Ag6Au8Pt [R-3, rhombohedral]
functional: r2SCAN+SOC
remark: doubtful: it includes the strain energy of another functional's geometry
formation energy per atom: 0.0 eV atom⁻¹

BIn5N3P3 [P3m1, trigonal]
functional: LDA
formation energy per atom: 0.0 eV atom⁻¹

wurtz-stannite AgCd2GaSe4
functional: GGA-PBEsol
formation energy per atom: -0.5 eV atom⁻¹

PdSi2Ti [P4/mmm, tetragonal]
functional: PET-MAD-S 1.6 (machine-learned potential)
formation energy per atom: -0.5 eV atom⁻¹

BeHg2Te5Zn2 [P1, triclinic]
functional: rSCAN
remark: doubtful: it includes the strain energy of another functional's geometry
formation energy per atom: -0.4 eV atom⁻¹

BaSrAl2Nb2O10 [C2]
functional: GGA-PBEsol
formation energy per atom: -3.0 eV atom⁻¹

In3GaAs4 [Amm2]
functional: WC
formation energy per atom: -0.1 eV atom⁻¹

Au3Mg5 [I4/mcm, tetragonal]
functional: GGA-PBEsol
formation energy per atom: -0.5 eV atom⁻¹

Au3Si2Sr [C2/m, monoclinic]
functional: rev-vdW-DF2
remark: doubtful: it includes the strain energy of another functional's geometry
formation energy per atom: -0.4 eV atom⁻¹

HfPtSi2 [Pmn21, orthorhombic]
functional: GGA-PBEsol
formation energy per atom: -0.7 eV atom⁻¹

CoFeGa2HfIr2Ni [I212121, orthorhombic]
functional: MACE-MPA-0 (machine-learned potential)
formation energy per atom: -0.4 eV atom⁻¹

SbY2 [P4/nmm, tetragonal]
functional: HSE
remark: doubtful: it includes the strain energy of another functional's geometry
formation energy per atom: -1.0 eV atom⁻¹

SrPbHf2O6 [Cm]
functional: r²SCAN
formation energy per atom: -3.2 eV atom⁻¹

Pd3Se2 [Cmcm]
functional: GGA-PBEsol
formation energy per atom: -0.3 eV atom⁻¹

Ag3Cu2 [I4/mmm, tetragonal]
functional: LDA
remark: doubtful: it includes the strain energy of another functional's geometry
formation energy per atom: 0.1 eV atom⁻¹

BiSb4Sc5 [Immm, orthorhombic]
functional: optB88-vdW
remark: doubtful: it includes the strain energy of another functional's geometry
formation energy per atom: -0.9 eV atom⁻¹